Calculated properties

crystal, symmetry, system, theory, result
InGaB₂N₄, "Amm2, No. 38", -, DFT-PBEsol, wavenumber of the lowest-lying optical phonon at the Brillouin zone centre (negative if imaginary) 119.1 cm^-1; mean high-frequency relative permittivity 6.417; directionally averaged long-wavelength refractive index 2.533
NbNiPt, "C2/c, No. 15", +4.5% biaxial strain in the (001) plane, PET-MAD-S 1.6 (machine-learned potential), wavenumber of the lowest-lying optical phonon at the Brillouin zone centre (negative if imaginary) 76.13 cm^-1
YLu₂F₃Br₆, "C2/m, No. 12", -1% uniaxial strain along [001], rVV10, wavenumber of the lowest-lying optical phonon at the Brillouin zone centre (negative if imaginary) 40.82 cm^-1
Hg₂SnPbP₄, "I4̄, No. 82", -, N12, wavenumber of the lowest-lying optical phonon at the Brillouin zone centre (negative if imaginary) 38.93 cm^-1